| formula | space group | system | method | remark | oxygen-17 quadrupole coupling constant (QCC) [MHz] | Voronoi spin population of the atom [electrons] |
|---|---|---|---|---|---|---|
| monoclinic HfO2 | P21/c, No. 14 | Lu_Hf-Si_Hf complex, charge 0, spin 1/2, about C1 symmetry, nucleus: O with 3 Hf at 2.05 to 2.12 Å, 2.72 Å from the atom with the most spin | r²SCAN on HSE06 geometries | a lower, rearranged state exists | -0.56 | 0.018 |